We ran r²SCAN with spin-orbit coupling, ΔSCF scaled to measurement on Sr4La5In5Ta2O24 (P-1) (ion: Bi3+, site: La3) and found that its A-band excitation energy of Bi(III) is 4.11 eV.